{"formula": "Ru", "sg": "P6_3/mmc", "case": "Zn randomly substituted for Ru, 6.2 per 100 lattice sites, atoms at rest, averaged over directions", "xc": "r²SCAN + Kubo-Greenwood on PBEsol geometries", "residual electrical resistivity [μΩ·cm]": 36.2, "residual resistivity per unit defect concentration [μΩ cm per % of sites]": 5.8}
{"formula": "Ir", "sg": "Fm-3m", "case": "Zn randomly substituted for Ir, 2.9 per 100 lattice sites, atoms at rest, averaged over directions", "xc": "PBEsol + Kubo-Greenwood", "residual electrical resistivity [μΩ·cm]": 11.3, "residual resistivity per unit defect concentration [μΩ cm per % of sites]": 3.9}
{"formula": "NiSi2", "sg": "Fm-3m", "case": "Cl randomly substituted for Si, 2.9 per 100 lattice sites, or 4% of the Si sites, atoms at rest, averaged over directions", "xc": "r²SCAN + Kubo-Greenwood on PBEsol geometries", "remark": "many defects may have changed form on relaxing", "residual electrical resistivity [μΩ·cm]": 68.6, "residual resistivity per unit defect concentration [μΩ cm per % of sites]": 24}
{"formula": "Ta", "sg": "Im-3m", "case": "randomly placed Rh atoms on Ta sites, 3.0 per 100 lattice sites, atoms at rest, averaged over directions", "xc": "LDA + Kubo-Greenwood on PBEsol geometries", "residual electrical resistivity [μΩ·cm]": 7.4, "residual resistivity per unit defect concentration [μΩ cm per % of sites]": 2.5}
{"formula": "CoSi2", "sg": "Fm-3m", "case": "Al randomly substituted for Si, 5.8 per 100 lattice sites, or 9% of the Si sites, atoms at rest, averaged over directions", "xc": "PBEsol + Kubo-Greenwood", "remark": "the extrapolation to zero broadening is over 20% unsure", "residual electrical resistivity [μΩ·cm]": 8.0, "residual resistivity per unit defect concentration [μΩ cm per % of sites]": 1.4}
{"formula": "Ta72N18O10 (amorphous)", "case": "melt-quenched, atoms at rest", "xc": "r²SCAN + Kubo-Greenwood on PBEsol geometries", "remark": "this method missed its lab check on glasses; a learned potential made the glass", "ρ_0 [μΩ·cm]": 206}
{"formula": "ScAl3", "sg": "Pm-3m", "case": "Ni randomly substituted for Al, 12.0 per 100 lattice sites, or 16% of the Al sites, atoms at rest, averaged over directions", "xc": "PBEsol + Kubo-Greenwood", "residual electrical resistivity [μΩ·cm]": 89.3, "residual resistivity per unit defect concentration [μΩ cm per % of sites]": 7.4}
{"formula": "Ti5Si3", "sg": "P6_3/mcm", "case": "random vacancies on the Ti sublattice, 6.2 per 100 lattice sites, or 10% of the Ti sites, begun with parallel moments, atoms at rest, averaged over directions, two spin channels in parallel", "xc": "PBEsol + Kubo-Greenwood", "remark": "spin mixing could raise it; the host has few or slow carriers, so it may be off severalfold; relaxed without spin", "residual electrical resistivity [μΩ·cm]": 246, "residual resistivity per unit defect concentration [μΩ cm per % of sites]": 39}
{"formula": "NiSi", "sg": "Pnma", "case": "Rh randomly substituted for Ni, 3.1 per 100 lattice sites, or 6% of the Ni sites, atoms at rest, averaged over directions", "xc": "r²SCAN + Kubo-Greenwood on PBEsol geometries", "remark": "over 15% unsure, as the sampled cells differ; the extrapolation to zero broadening is over 20% unsure", "residual electrical resistivity [μΩ·cm]": 10.7, "residual resistivity per unit defect concentration [μΩ cm per % of sites]": 3.4}
{"formula": "W", "sg": "Im-3m", "case": "Pt randomly substituted for W, 12.0 per 100 lattice sites, atoms at rest, averaged over directions", "xc": "PBEsol + Kubo-Greenwood", "residual electrical resistivity [μΩ·cm]": 66.8, "residual resistivity per unit defect concentration [μΩ cm per % of sites]": 5.6}
{"formula": "TiSi2", "sg": "Fddd", "case": "Al randomly substituted for Si, 11.9 per 100 lattice sites, or 18% of the Si sites, atoms at rest, averaged over directions", "xc": "LDA + Kubo-Greenwood on PBEsol geometries", "residual electrical resistivity [μΩ·cm]": 29.9, "residual resistivity per unit defect concentration [μΩ cm per % of sites]": 2.5}
{"formula": "Al2Cu", "sg": "I4/mcm", "case": "Ag randomly substituted for Al, 11.9 per 100 lattice sites, or 18% of the Al sites, atoms at rest, averaged over directions", "xc": "LDA + Kubo-Greenwood on PBEsol geometries", "residual electrical resistivity [μΩ·cm]": 27.8, "residual resistivity per unit defect concentration [μΩ cm per % of sites]": 2.3}